Computed values

NiIrAs₆ (C2/m), Mössbauer hyperfine parameters of 193Ir / r²SCAN / Ir Mössbauer ΔEQ -0.53 mm/s / zz component of the Ir electric-field-gradient tensor in its principal axis system -3.19 ×10²¹ V/m² / Ir-site field-gradient asymmetry parameter 0.71
Rb₂Au₂Sn (C2/c), Mössbauer hyperfine parameters of 197Au / r²SCAN / Au Mössbauer ΔEQ 3.26 mm/s / zz component of the Au electric-field-gradient tensor in its principal axis system 30.2 ×10²¹ V/m² / Au-site field-gradient asymmetry parameter 0.32
Y₃Sc₃IrSi₂ (P-62m), Mössbauer hyperfine parameters of 193Ir / r²SCAN / Ir Mössbauer ΔEQ 0.71 mm/s / zz component of the Ir electric-field-gradient tensor in its principal axis system 4.61 ×10²¹ V/m² / Ir-site field-gradient asymmetry parameter 0.00
Sr₂AuGa₄Ge₃ (P-4m2), Mössbauer hyperfine parameters of 197Au / r²SCAN / Au Mössbauer ΔEQ -1.63 mm/s / zz component of the Au electric-field-gradient tensor in its principal axis system -15.4 ×10²¹ V/m² / Au-site field-gradient asymmetry parameter 0.00
Pt₂AuS₄ (P2/m), Mössbauer hyperfine parameters of 197Au / r²SCAN / Au Mössbauer ΔEQ -2.78 mm/s / zz component of the Au electric-field-gradient tensor in its principal axis system -23.8 ×10²¹ V/m² / Au-site field-gradient asymmetry parameter 0.80
Y3Mg3RhIrCu (P-6), 193Ir Mössbauer spectrum / r²SCAN / Ir Mössbauer ΔEQ 2.68 mm/s / zz component of the Ir electric-field-gradient tensor in its principal axis system 17.4 ×10²¹ V/m² / Ir-site field-gradient asymmetry parameter 0.00
CoIrSi (P4/nmm), Mössbauer hyperfine parameters of 193Ir / r²SCAN / Ir Mössbauer ΔEQ -2.55 mm/s / zz component of the Ir electric-field-gradient tensor in its principal axis system -16.5 ×10²¹ V/m² / Ir-site field-gradient asymmetry parameter 0.00
Mg₂NiAu (P4/mmm), Mössbauer hyperfine parameters of 197Au / r²SCAN / Au Mössbauer ΔEQ -0.57 mm/s / zz component of the Au electric-field-gradient tensor in its principal axis system -5.40 ×10²¹ V/m² / Au-site field-gradient asymmetry parameter 0.00
Au₃VTe₄ (P-43m), Mössbauer hyperfine parameters of 197Au / r2SCAN+rVV10 / Au Mössbauer ΔEQ -1.02 mm/s / zz component of the Au electric-field-gradient tensor in its principal axis system -9.65 ×10²¹ V/m² / Au-site field-gradient asymmetry parameter 0.00
Ag4AuZn4 (I4/mmm), 197Au Mössbauer spectrum / r²SCAN / Au Mössbauer ΔEQ -0.81 mm/s / zz component of the Au electric-field-gradient tensor in its principal axis system -7.66 ×10²¹ V/m² / Au-site field-gradient asymmetry parameter 0.00
Mg₂Ir (Cmcm), Mössbauer hyperfine parameters of 193Ir / r²SCAN / Ir Mössbauer ΔEQ -2.95 mm/s / zz component of the Ir electric-field-gradient tensor in its principal axis system -19.1 ×10²¹ V/m² / Ir-site field-gradient asymmetry parameter 0.06
Y₃Au₂Zn₂Si₄ (Immm), Mössbauer hyperfine parameters of 197Au / r²SCAN / Au Mössbauer ΔEQ -1.05 mm/s / zz component of the Au electric-field-gradient tensor in its principal axis system -9.71 ×10²¹ V/m² / Au-site field-gradient asymmetry parameter 0.37
Ba6Rh2PtAu (R3), 197Au Mössbauer spectrum / r²SCAN / Au Mössbauer ΔEQ -1.25 mm/s / zz component of the Au electric-field-gradient tensor in its principal axis system -11.8 ×10²¹ V/m² / Au-site field-gradient asymmetry parameter 0.00
AuSi (Cmcm), Mössbauer hyperfine parameters of 197Au / r²SCAN / Au Mössbauer ΔEQ 5.50 mm/s / zz component of the Au electric-field-gradient tensor in its principal axis system 51.0 ×10²¹ V/m² / Au-site field-gradient asymmetry parameter 0.32
LaYIr₂P₂O₂ (P4mm), Mössbauer hyperfine parameters of 193Ir / r²SCAN / Ir Mössbauer ΔEQ 0.27 mm/s / zz component of the Ir electric-field-gradient tensor in its principal axis system 1.73 ×10²¹ V/m² / Ir-site field-gradient asymmetry parameter 0.11
Ho₃Ir (Pnma), Mössbauer hyperfine parameters of 193Ir / r²SCAN / Ir Mössbauer ΔEQ 3.07 mm/s / zz component of the Ir electric-field-gradient tensor in its principal axis system 19.8 ×10²¹ V/m² / Ir-site field-gradient asymmetry parameter 0.19
Hf2Pt2Au (P4/mbm), 197Au Mössbauer spectrum / r²SCAN / Au Mössbauer ΔEQ 2.89 mm/s / zz component of the Au electric-field-gradient tensor in its principal axis system 27.3 ×10²¹ V/m² / Au-site field-gradient asymmetry parameter 0.00
KIrAsO₆ (P312), Mössbauer hyperfine parameters of 193Ir / r²SCAN / Ir Mössbauer ΔEQ 1.05 mm/s / zz component of the Ir electric-field-gradient tensor in its principal axis system 6.81 ×10²¹ V/m² / Ir-site field-gradient asymmetry parameter 0.12
EuIrP (P2₁3), Mössbauer hyperfine parameters of 193Ir / r²SCAN / Ir Mössbauer ΔEQ 5.27 mm/s / zz component of the Ir electric-field-gradient tensor in its principal axis system 34.2 ×10²¹ V/m² / Ir-site field-gradient asymmetry parameter 0.00
Sc₅AuGa₂ (I4/mcm), Mössbauer hyperfine parameters of 197Au / r²SCAN / Au Mössbauer ΔEQ -0.46 mm/s / zz component of the Au electric-field-gradient tensor in its principal axis system -4.30 ×10²¹ V/m² / Au-site field-gradient asymmetry parameter 0.00
LaPd₂Au₃ (P6/mmm), Mössbauer hyperfine parameters of 197Au / r²SCAN / Au Mössbauer ΔEQ -2.82 mm/s / zz component of the Au electric-field-gradient tensor in its principal axis system -23.4 ×10²¹ V/m² / Au-site field-gradient asymmetry parameter 0.94
AuSi₂As₄ (I-42m), Mössbauer hyperfine parameters of 197Au / r²SCAN / Au Mössbauer ΔEQ -0.30 mm/s / zz component of the Au electric-field-gradient tensor in its principal axis system -2.87 ×10²¹ V/m² / Au-site field-gradient asymmetry parameter 0.00
ZrAu4 (I4/m), 197Au Mössbauer spectrum / r²SCAN / Au Mössbauer ΔEQ -0.57 mm/s / zz component of the Au electric-field-gradient tensor in its principal axis system -5.38 ×10²¹ V/m² / Au-site field-gradient asymmetry parameter 0.03
La₃IrSi₂ (Pnma), Mössbauer hyperfine parameters of 193Ir / r²SCAN / Ir Mössbauer ΔEQ 8.42 mm/s / zz component of the Ir electric-field-gradient tensor in its principal axis system 54.1 ×10²¹ V/m² / Ir-site field-gradient asymmetry parameter 0.25